DFT results

gallium aluminum nitride (Ga₃Al₂N₅) (R3m), neutral missing Al atom (VAl) (site 2 of 2), 40-atom host supercell
functional: PBEsol
remark: doubtful: two programs disagree under PBEsol
net μ_spin per cell: 1 Bohr magnetons

magnesium zinc selenide (MgZnSe₂) (P3m1), Ga-on-Mg substitution (GaMg), 11.1% Ga doping
functional: PBEsol
remark: doubtful
net μ_spin per cell: 0.490 Bohr magnetons
largest on-site spin moment: 0.129 Bohr magnetons

BaSrHfZrO₆ (I-4), Sb-on-Zr substitution (SbZr), 1/4 substitution
functional: PBE
remark: doubtful
net μ_spin per cell: 0.109 Bohr magnetons
largest on-site spin moment: 0.030 Bohr magnetons

SnSiO₄ (P2₁), P-on-O substitution (PO) (site 1 of 4), 1/16 substitution
functional: RPBE
net μ_spin per cell: 1 Bohr magnetons
largest on-site spin moment: 0.329 Bohr magnetons

calcium magnesium oxide (CaMg₃O₈) (R-3), neutral missing Mg atom (VMg), 24-atom host supercell
functional: PBE
net μ_spin per cell: 2 Bohr magnetons
largest on-site spin moment: 0.317 Bohr magnetons

Co₄GeSi₃ (R3), neutral Co-on-Ge antisite defect (CoGe), 32-atom host supercell
functional: PBE
remark: doubtful: the moment doesn't fit the electron count, so bands are partly filled on this k-mesh
net μ_spin per cell: 4.778 Bohr magnetons
largest on-site spin moment: 1.779 Bohr magnetons

manganese nickel fluoride (MnNiF₄) (Cmmm), Bi-on-Ni substitution (BiNi), 1/4 substitution
functional: PBEsol
net μ_spin per cell: 15 Bohr magnetons
largest on-site spin moment: 4.096 Bohr magnetons

MgCr2O4 (I41/amd), neutral Cr vacancy, 28-atom cell
functional: r²SCAN
net μ_spin per cell: 1.999 Bohr magnetons
largest on-site spin moment: 2.842 Bohr magnetons

magnesium vanadium bromide (Mg₂VBr₆) (P-31m), Zn-on-Mg substitution (Zn_{Mg}), 1/6 substitution
functional: PBEsol
net μ_spin per cell: 9.001 Bohr magnetons
largest on-site spin moment: 2.575 Bohr magnetons

nadorite (PbSbO₂Cl), In-on-Pb substitution (InPb), 1/6 substitution
functional: PBE
net μ_spin per cell: 1 Bohr magnetons

Al₂NP (P3m1), neutral Al interstitial (Alᵢ), 36-atom host supercell
functional: PBE
remark: doubtful
net μ_spin per cell: 0.481 Bohr magnetons
largest on-site spin moment: 0.012 Bohr magnetons

calcium chromium fluoride (CaCrF₄) (I4/mcm), Cl-on-F substitution (ClF), 1/16 substitution
functional: LDA
net μ_spin per cell: 16 Bohr magnetons
largest on-site spin moment: 3.987 Bohr magnetons

Cd₃Zn₃S₄Se₂ (P3m1), neutral missing Zn atom (VZn) (site 3 of 3), 36-atom host supercell
functional: PBEsol
remark: doubtful: the moment doesn't fit the electron count, so bands are partly filled on this k-mesh
net μ_spin per cell: 1.111 Bohr magnetons
largest on-site spin moment: 0.189 Bohr magnetons

Mg5ZnO6 (Cm), neutral Mg vacancy (site 5 of 5), 36-atom cell
functional: rev-vdW-DF2+U
net μ_spin per cell: 2 Bohr magnetons
largest on-site spin moment: 0.180 Bohr magnetons

CoZnO3 (R-3), Ga substituting for Zn, 1 in 8
functional: PBEsol
net μ_spin per cell: 7 Bohr magnetons
largest on-site spin moment: 0.650 Bohr magnetons

molybdenum telluride (MoTe₂), Sb-on-Te substitution (SbTe) in a sheet, 12.5% Sb doping
functional: PBEsol
remark: doubtful: the moment doesn't fit the electron count, so bands are partly filled on this k-mesh
net μ_spin per cell: 0.749 Bohr magnetons
largest on-site spin moment: 0.125 Bohr magnetons

SnSi₂O₆ (C2), Ga-on-Sn substitution (GaSn), 1/4 substitution
functional: PBE+D3
net μ_spin per cell: 1 Bohr magnetons
largest on-site spin moment: 0.182 Bohr magnetons

B20 CoGe (P213), neutral Ge vacancy, 32-atom cell
functional: LDA
remark: doubtful: the moment doesn't fit the electron count, so bands are partly filled on this k-mesh
net μ_spin per cell: 3.062 Bohr magnetons
largest on-site spin moment: 0.417 Bohr magnetons

GeBi₂S₂Te₂, P-on-S substitution (PS) (6-fold site) in a sheet, 1/8 substitution
functional: PBE
remark: doubtful: the moment doesn't fit the electron count, so bands are partly filled on this k-mesh
net μ_spin per cell: 0.627 Bohr magnetons
largest on-site spin moment: 0.046 Bohr magnetons

cotunnite-type CaH2 (Pnma), Lu substituting for Ca, 1 in 8
functional: revTPSS
remark: doubtful
net μ_spin per cell: 0.001 Bohr magnetons
largest on-site spin moment: 0.000 Bohr magnetons

BeZnO2 (P3m1), Sb substituting for Zn (site 1 of 3), 1 in 12
functional: HSE06
remark: doubtful
net μ_spin per cell: 0.500 Bohr magnetons
largest on-site spin moment: 0.078 Bohr magnetons

KIF₄ (Fmmm), Se-on-I substitution (SeI), 1/4 substitution
functional: AM05
net μ_spin per cell: 1 Bohr magnetons
largest on-site spin moment: 0.496 Bohr magnetons

In2AlP3 (P3m1), neutral Al vacancy, 24-atom cell
functional: PBE
net μ_spin per cell: 1.081 Bohr magnetons
largest on-site spin moment: 0.164 Bohr magnetons

Si₆CN₇ (P1), closely spaced impurity pair
functional: PW91
remark: doubtful
net μ_spin per cell: 2 Bohr magnetons

tantalum vanadium oxide (Ta₃VO₁₀) (Pm), F-on-O substitution (F_{O}) (site 1 of 10), 10% F doping
functional: PBEsol
net μ_spin per cell: 0.944 Bohr magnetons

cubic GaP, Mg-on-Ga substitution (MgGa), 25% Mg doping
functional: HSE06
remark: doubtful
net μ_spin per cell: 0.111 Bohr magnetons
largest on-site spin moment: 0.014 Bohr magnetons

Ge₃Si₃N₈ (Pm), neutral missing Ge atom (VGe) (site 1 of 3), 28-atom host supercell
functional: PBEsol
net μ_spin per cell: 4 Bohr magnetons
largest on-site spin moment: 0.360 Bohr magnetons

ZrNCl, neutral N vacancy in a sheet, 24-atom cell
functional: AM05
remark: doubtful: the moment doesn't fit the electron count, so bands are partly filled on this k-mesh
net μ_spin per cell: 0.556 Bohr magnetons
largest on-site spin moment: 0.081 Bohr magnetons

MgCd3Te4 (R3m), Ga substituting for Cd (site 2 of 3), 1 in 12
functional: r²SCAN
remark: doubtful: the moment doesn't fit the electron count, so bands are partly filled on this k-mesh
net μ_spin per cell: 0.630 Bohr magnetons
largest on-site spin moment: 0.135 Bohr magnetons

indium gallium antimonide (InGa₂Sb₃) (Cm), neutral Ga-on-Sb antisite defect (GaSb) (next to 2 Ga and 2 In), 30-atom host supercell
functional: PBE
remark: doubtful
net μ_spin per cell: 0.245 Bohr magnetons
largest on-site spin moment: 0.030 Bohr magnetons

lanthanum gallium oxide (LaGaO₃) (Imma), neutral missing La atom (VLa), 30-atom host supercell
functional: PBEsol
net μ_spin per cell: 3 Bohr magnetons
largest on-site spin moment: 0.403 Bohr magnetons

GeSi₅N₈ (Pm), neutral missing N atom (VN) (site 1 of 8), 28-atom host supercell
functional: PBEsol
remark: doubtful
net μ_spin per cell: 0.978 Bohr magnetons